First-principles data

HfZrO4 (Pc), Sc on Hf's site next to a vacancy of O, an ordered alloy, in its lowest form at each charge; HSE (remark: not checked against measurements); change in formation energy at a hydrostatic volume change of -1.5% (charge +1, Fermi level at the valence band top) 3 meV; change in formation energy at a hydrostatic volume change of +1.5% (charge +1, Fermi level at the valence band top) -14 meV; change in formation energy at -2% biaxial strain in the (001) plane (charge +1, Fermi level at the valence band top) -119 meV; change in formation energy at +2% biaxial strain in the (001) plane (charge +1, Fermi level at the valence band top) 31 meV; change in formation energy at -1% strain under uniaxial stress along [100] (charge +1, Fermi level at the valence band top) -14 meV; change in formation energy at +1% strain under uniaxial stress along [100] (charge +1, Fermi level at the valence band top) 5 meV
cadmium telluride (CdTe), v_Cd-Cl_Te pair, most favourable atomic arrangement for each defect charge; HSE (remark: not checked against measurements); change in formation energy at a hydrostatic volume change of -1.5% (charge +1, Fermi level at the valence band top) -21 meV; change in formation energy at a hydrostatic volume change of +1.5% (charge +1, Fermi level at the valence band top) -2 meV; change in formation energy at -2% biaxial strain in the (001) plane in the most favourable orientation (charge +1, Fermi level at the valence band top) -86 meV; change in formation energy at +2% biaxial strain in the (001) plane in the most favourable orientation (charge +1, Fermi level at the valence band top) 27 meV; change in formation energy at -1% strain under uniaxial stress along [110] in the most favourable orientation (charge +1, Fermi level at the valence band top) -15 meV; change in formation energy at +1% strain under uniaxial stress along [110] in the most favourable orientation (charge +1, Fermi level at the valence band top) 4 meV
alpha-beryllium oxide, Li_Be-B_Be pair, most favourable atomic arrangement for each defect charge; HSE (remark: the pair may not be bound; not checked against measurements); change in formation energy at a hydrostatic volume change of -1.5% (charge -2, Fermi level at the valence band top) 241 meV; change in formation energy at a hydrostatic volume change of +1.5% (charge -2, Fermi level at the valence band top) -243 meV; change in formation energy at -2% biaxial strain in the (001) plane (charge -2, Fermi level at the valence band top) 532 meV; change in formation energy at +2% biaxial strain in the (001) plane (charge -2, Fermi level at the valence band top) -820 meV; change in formation energy at -1% strain under uniaxial stress along [100] in the most favourable orientation (charge -2, Fermi level at the valence band top) 53 meV; change in formation energy at +1% strain under uniaxial stress along [100] in the most favourable orientation (charge -2, Fermi level at the valence band top) -194 meV
4H-SiC (P63mc), B on C's site next to Sc on Si's site, in its lowest form at each charge; HSE (remark: the pair may not be bound; not checked against measurements); change in formation energy at a hydrostatic volume change of -1.5% (charge -2, Fermi level at the valence band top) 321 meV; change in formation energy at a hydrostatic volume change of +1.5% (charge -2, Fermi level at the valence band top) -317 meV; change in formation energy at -2% biaxial strain in the (001) plane (charge -2, Fermi level at the valence band top) 824 meV; change in formation energy at +2% biaxial strain in the (001) plane (charge -2, Fermi level at the valence band top) -1167 meV; change in formation energy at -1% strain under uniaxial stress along [100] in the most favourable orientation (charge -2, Fermi level at the valence band top) 55 meV; change in formation energy at +1% strain under uniaxial stress along [100] in the most favourable orientation (charge -2, Fermi level at the valence band top) -272 meV
bcc iron (Im-3m), Ge_Fe; RPBE (remark: this method missed its lab check); change in formation energy at a hydrostatic volume change of -1.5% 78 meV; change in formation energy at a hydrostatic volume change of +1.5% -83 meV; change in formation energy at -2% biaxial strain in the (110) plane 122 meV; change in formation energy at +2% biaxial strain in the (110) plane -117 meV; change in formation energy at -1% strain under uniaxial stress along [100] 15 meV; change in formation energy at +1% strain under uniaxial stress along [100] -18 meV
α-alumina, Ge_Al-C_O pair, most favourable atomic arrangement for each defect charge; HSE (remark: the supercell may bias an open shell's anisotropy; not checked against measurements); change in formation energy at a hydrostatic volume change of -1.5% (charge +1, Fermi level at the valence band top) 166 meV; change in formation energy at a hydrostatic volume change of +1.5% (charge +1, Fermi level at the valence band top) -161 meV; change in formation energy at -2% biaxial strain in the (001) plane (charge +1, Fermi level at the valence band top) 362 meV; change in formation energy at +2% biaxial strain in the (001) plane (charge +1, Fermi level at the valence band top) -164 meV; change in formation energy at -1% strain under uniaxial stress along [100] in the most favourable orientation (charge +1, Fermi level at the valence band top) 51 meV; change in formation energy at +1% strain under uniaxial stress along [100] in the most favourable orientation (charge +1, Fermi level at the valence band top) -39 meV
bixbyite yttrium oxide, Zr_Y-F_O pair, most favourable atomic arrangement for each defect charge; HSE (remark: the supercell may bias an open shell's anisotropy; not checked against measurements); change in formation energy at a hydrostatic volume change of -1.5% (charge +1, Fermi level at the valence band top) -34 meV; change in formation energy at a hydrostatic volume change of +1.5% (charge +1, Fermi level at the valence band top) 27 meV; change in formation energy at -2% biaxial strain in the (001) plane in the most favourable orientation (charge +1, Fermi level at the valence band top) -31 meV; change in formation energy at +2% biaxial strain in the (001) plane in the most favourable orientation (charge +1, Fermi level at the valence band top) 50 meV; change in formation energy at -1% strain under uniaxial stress along [110] in the most favourable orientation (charge +1, Fermi level at the valence band top) -39 meV; change in formation energy at +1% strain under uniaxial stress along [110] in the most favourable orientation (charge +1, Fermi level at the valence band top) -12 meV
indium phosphide (InP), S_P-Cd_In pair, most favourable atomic arrangement for each defect charge; HSE; change in formation energy at a hydrostatic volume change of -1.5% (charge 0) 4 meV; change in formation energy at a hydrostatic volume change of +1.5% (charge 0) -6 meV; change in formation energy at -2% biaxial strain in the (001) plane in the most favourable orientation (charge 0) -3 meV; change in formation energy at +2% biaxial strain in the (001) plane in the most favourable orientation (charge 0) -15 meV; change in formation energy at -1% strain under uniaxial stress along [110] in the most favourable orientation (charge 0) 0 meV; change in formation energy at +1% strain under uniaxial stress along [110] in the most favourable orientation (charge 0) -3 meV
gallium phosphide (GaP), v_Ga-Cd_Ga pair, most favourable atomic arrangement for each defect charge; HSE (remark: the pair may not be bound; not checked against measurements); change in formation energy at a hydrostatic volume change of -1.5% (charge -3, Fermi level at the valence band top) -47 meV; change in formation energy at a hydrostatic volume change of +1.5% (charge -3, Fermi level at the valence band top) 8 meV; change in formation energy at -2% biaxial strain in the (001) plane in the most favourable orientation (charge -3, Fermi level at the valence band top) -489 meV; change in formation energy at +2% biaxial strain in the (001) plane in the most favourable orientation (charge -3, Fermi level at the valence band top) -481 meV; change in formation energy at -1% strain under uniaxial stress along [110] in the most favourable orientation (charge -3, Fermi level at the valence band top) -285 meV; change in formation energy at +1% strain under uniaxial stress along [110] in the most favourable orientation (charge -3, Fermi level at the valence band top) -122 meV
wurtzite ZnO (P63mc), S on O's site next to a vacancy of Zn, in its lowest form at each charge; HSE (remark: not checked against measurements); change in formation energy at a hydrostatic volume change of -1.5% (charge -2, Fermi level at the valence band top) 97 meV; change in formation energy at a hydrostatic volume change of +1.5% (charge -2, Fermi level at the valence band top) -112 meV; change in formation energy at -2% biaxial strain in the (001) plane (charge -2, Fermi level at the valence band top) 112 meV; change in formation energy at +2% biaxial strain in the (001) plane (charge -2, Fermi level at the valence band top) -184 meV; change in formation energy at -1% strain under uniaxial stress along [100] in the most favourable orientation (charge -2, Fermi level at the valence band top) -17 meV; change in formation energy at +1% strain under uniaxial stress along [100] in the most favourable orientation (charge -2, Fermi level at the valence band top) -59 meV
HfO2 (Pca21), Sc on Hf's site next to a vacancy of O, in its lowest form at each charge; HSE (remark: not checked against measurements); change in formation energy at a hydrostatic volume change of -1.5% (charge -1, Fermi level at the valence band top) -34 meV; change in formation energy at a hydrostatic volume change of +1.5% (charge -1, Fermi level at the valence band top) 30 meV; change in formation energy at -2% biaxial strain in the (001) plane (charge -1, Fermi level at the valence band top) -86 meV; change in formation energy at +2% biaxial strain in the (001) plane (charge -1, Fermi level at the valence band top) 14 meV; change in formation energy at -1% strain under uniaxial stress along [100] (charge -1, Fermi level at the valence band top) -32 meV; change in formation energy at +1% strain under uniaxial stress along [100] (charge -1, Fermi level at the valence band top) 26 meV
ZrSiO4 (I41/amd), Al on Si's site next to interstitial H, in its lowest form at each charge; HSE (remark: not checked against measurements); change in formation energy at a hydrostatic volume change of -1.5% (charge 0) 118 meV; change in formation energy at a hydrostatic volume change of +1.5% (charge 0) -117 meV; change in formation energy at -2% biaxial strain in the (001) plane (charge 0) 128 meV; change in formation energy at +2% biaxial strain in the (001) plane (charge 0) -95 meV; change in formation energy at -1% strain under uniaxial stress along [100] in the most favourable orientation (charge 0) -4 meV; change in formation energy at +1% strain under uniaxial stress along [100] in the most favourable orientation (charge 0) -58 meV
germanium (Ge), Bi_Ge-Bi_Ge pair, most favourable atomic arrangement for each defect charge; HSE; change in formation energy at a hydrostatic volume change of -1.5% (charge 0) 213 meV; change in formation energy at a hydrostatic volume change of +1.5% (charge 0) -209 meV; change in formation energy at -2% biaxial strain in the (001) plane in the most favourable orientation (charge 0) 352 meV; change in formation energy at +2% biaxial strain in the (001) plane in the most favourable orientation (charge 0) -382 meV; change in formation energy at -1% strain under uniaxial stress along [110] in the most favourable orientation (charge 0) 76 meV; change in formation energy at +1% strain under uniaxial stress along [110] in the most favourable orientation (charge 0) -104 meV
α-quartz GeO2 (P3121), Hf on Ge's site next to N on O's site, in its lowest form at each charge; HSE (remark: the supercell may bias an open shell's anisotropy; not checked against measurements); change in formation energy at a hydrostatic volume change of -1.5% (charge +1, Fermi level at the valence band top) 43 meV; change in formation energy at a hydrostatic volume change of +1.5% (charge +1, Fermi level at the valence band top) -43 meV; change in formation energy at -2% biaxial strain in the (001) plane (charge +1, Fermi level at the valence band top) 107 meV; change in formation energy at +2% biaxial strain in the (001) plane (charge +1, Fermi level at the valence band top) -90 meV; change in formation energy at -1% strain under uniaxial stress along [100] in the most favourable orientation (charge +1, Fermi level at the valence band top) -42 meV; change in formation energy at +1% strain under uniaxial stress along [100] in the most favourable orientation (charge +1, Fermi level at the valence band top) -72 meV